DFT results

rev-vdW-DF2 gives Ru(acac)3* → Ru(acac)2* + acac* on B-precovered Ru(10-15) (10.6 B/nm²) (1.69 nm² cell, acac: acetylacetonate) (remark: the surface itself rearranges; the search may have missed a lower arrangement of the layer; DFT didn't follow the whole path) a Ru-O separation at the saddle point for the dissociating bond of 2.12 angstrom, an imaginary frequency of the transition state (magnitude, rigid slab) of 55 cm^-1, a q_Bader(ads) at the TS of -0.52 e and a ZPE difference between transition state and initial state of -0.05 eV.

LAK on r2SCAN geometries predicts that an In atom (bonded to 6 O at 2.13 to 2.26 Å) in amorphous In-Zn oxide (In:Zn = 2:1) (defect-free, quenched sample 3) (remark: such values missed their lab check, which had only other elements; a learned potential made the glass; the sign means little, as η is near 1) has a C_Q(¹¹⁵In) of -89 MHz.

HSE predicts that a complex of F at the O position and H in an interstitial position in theta-Al2O3 (charge +1, spin 1/2, on the O site with 3 Al at a mean 1.83 Å, about C1 symmetry, nucleus: O with 3 Al at 1.77 to 1.87 Å, 2.28 Å from the atom with the most spin) (remark: this charge is never the stable one) has a ¹⁷O A-tensor eigenvalue of smallest magnitude of -28.1 MHz, an intermediate-magnitude principal value of the ¹⁷O hyperfine tensor of -28.2 MHz, a largest-magnitude principal value of the ¹⁷O hyperfine tensor of -46.7 MHz and a core spin-polarisation contribution to A_iso(¹⁷O) of 4.30 MHz.

r2SCAN+rVV10 gives the band of the umbrella of CH3 bonded to Pt (the higher in wavenumber of 2 such; one mode per cell) at the reacting site after the step Pt(MeCp)Me3 → C9H15Pt* + H* (Pt(MeCp)Me3 dissociates at a C-H bond of the ring's methyl) on bare Ir(111) surface (1.0 nm² per periodic cell) (remark: such values missed their lab check in r2SCAN+rVV10; the product may have lower forms) a vibrational frequency in the harmonic approximation of 1272 cm^-1 and a harmonic vibrational frequency upon H-to-D isotopic substitution of 974 cm^-1.

transition-state theory on rev-vdW-DF2//r2SCAN+rVV10 gives the reaction H2O → OH* + H* (dissociative adsorption) on bare InAs(110) (1.57 nm² cell) (remark: r2SCAN+rVV10 missed its lab check on barriers) a log10 of the rate in s⁻¹ per unoccupied site for gas-phase reactant at 1 Torr crossing the barrier at 100 °C of -6.3, a log10 of the rate in s⁻¹ per unoccupied site for gas-phase reactant at 1 Torr crossing the barrier at 200 °C of -4.5, a log10 of the rate in s⁻¹ per unoccupied site for gas-phase reactant at 1 Torr crossing the barrier at 300 °C of -3.2, a log10 of the rate in s⁻¹ per unoccupied site for gas-phase reactant at 1 Torr crossing the barrier at 400 °C of -2.3, a log10 of the rate coefficient in s⁻¹ for crossing the barrier out of the adsorbed state at 100 °C of -4.9 and a log10 of the rate coefficient in s⁻¹ for crossing the barrier out of the adsorbed state at 200 °C of -1.1.

RPBE gives Cl diffusion along the Σ9 (221)[1-10] symmetric tilt grain boundary in bcc Mo (remark: the same calculation in r2SCAN missed its lab check) an energy of Cl in the substitutional position above its ground-state configuration there of 0.18 eV, an energy of the Cl–vacancy pair on the Mo lattice sites above the Cl ground-state configuration there of 0.13 eV and an interstitial or interstitialcy Cl defect energy, with the most stable Cl state there as zero of 0.00 eV.

PBE0-D3(BJ) on r2SCAN+rVV10 geometries predicts that the reaction Zn-O + H2 → Zn-H + H-O of one molecule with one Zn-O bond in glassy Zn2SiO4 (one typical site: 1.94 Å bond, attacked Zn with 4 O neighbors, leaving O with 1 Si and 2 Zn neighbors, angles to the bond 101° and 134°) (remark: a learned potential made the glass; reducing the cations instead may be far more favourable) has a theoretical HOMO–LUMO gap of the transition-state cell at Γ of 4.74 eV and a theoretical Γ–Γ gap of the periodic cell in the product configuration of 4.69 eV.

DFT-LDA predicts that perovskite BaTiO3 with 2 K for Ba and 2 Nb for Ti in 8 formula units (one quasi-random cell, stress-free, space group Cm, pseudocubic axes a ≤ b ≤ c) (remark: not checked against measurements; the cell is polar, so this may be a frozen ferroelectric's response; includes local shifts around the defects) has an ionic polarisation (point-charge model, formal valences) of 16.1 μC/cm².

TASK predicts that a Ge dangling bond (backed by two Si and one Ge) with added OH near the interface of SiO2 on relaxed Si0.75Ge0.25(001) (at a depth of 0.9 Å in the Si0.75Ge0.25 from interface 1) (remark: one site in one model; one charge is only metastable; a lower structure may be missing; the passivant also bonds to other atoms; its rebonding leaves an atom further out short of a bond; the same calculation in HSE06 missed its lab check) has an energy of the +2/+1 transition level relative to the valence-band edge of Si0.75Ge0.25 of -0.38 eV, an energy of the +2/0 transition level relative to the valence-band edge of Si0.75Ge0.25 of -0.65 eV and an energy of the +1/0 transition level relative to the valence-band edge of Si0.75Ge0.25 of -0.91 eV.

r2SCAN+rVV10 predicts that a ferroelectric Pca2_1 Hf0.5Zr0.5O2(001) film sandwiched between O-terminated RuO2(100) electrodes under short-circuit conditions (8 cation planes thick, ordered alloy, rutile RuO2 strained to fit the film, abrupt single-domain model, polarization counted from cubic fluorite, with 1/2 O removed and 1/2 N added for each outermost cation at its top interface, polarized toward the top interface) (remark: not checked against measurements; an electrode reconstructed; the film became distorted at an interface) has an out-of-plane zero-field polarization of the structure at the film center, relative to cubic fluorite of 30.8 μC/cm², an electric displacement field (D) at the film midplane of 25.9 μC/cm² and an out-of-plane lattice strain in the center of the film relative to bulk under the same in-plane strain of 0.5 %.

PBEsol on HSE06 geometries predicts that a complex of Mn at the Ga position and Sn at the Ga position in GaN (charge 0, spin 5/2, about C1 symmetry, nucleus: Ga with 4 N at 1.90 to 1.98 Å, 3.23 Å from the atom with the most spin, the lower in isotropic coupling's size of 2 such) has a ⁶⁹Ga nuclear quadrupole coupling eQV_zz/h of 15.1 MHz and a Voronoi spin population of the atom of 0.012 electrons.

PBEsol ΔSCF on r2SCAN+rVV10 geometries predicts that a C atom (in C8H19HfN2O2; bonded to 3 H and C; C-C 1.53 Å; one of 2 alike) of the adsorbed product of the step O-Hf(NEtMe)3* + AcOH → O-Hf(NEtMe)2(OAc)* + HNEtMe (earlier: Hf(NEtMe)4 binds at O-H and loses NEtMe as HNEtMe) on (101) surface of α-cristobalite SiO2 with a single-silanol density of 4.9 nm⁻² (adsorbed at a surface density of 0.61 × 10¹⁴ per cm²) (remark: not checked against measurements; the product may have lower forms) has a C 1s core-level shift with respect to C bound to 3 H and another C in gaseous AcOH of -1.88 eV.